Task: estimate the r2SCAN ΔSCF result for interstitial N in zinc-blende GaAs [F-43m] (charge -1, atom: N with 1 As at 1.84 Å and 2 Ga at 1.87 to 1.91 Å, part of the defect) (remark: such values missed their lab check; one k-point can split like atoms by about 0.3 eV).
Answer: N 1s BE shift referenced to the nitrogen-on-arsenic defect with charge 0 -1.89 eV, initial-state N 1s binding-energy shift with respect to the N_As defect with charge 0 -2.22 eV and final-state contribution to the N 1s core-level shift relative to N on the As site in charge state 0 0.33 eV

Q: What does r2SCAN+rVV10 give for a free-standing (001) film of 8 cation layers cut from monoclinic (P21/c) HfO2 (in-plane lattice relaxed, with areas as cut, bare) (remark: the same calculation in HSE06 missed its lab check; the k-mesh can miss a band edge)?
A: The ionization energy (IE) from the bulk VBM to the mean vacuum level of the two faces is 7.93 eV.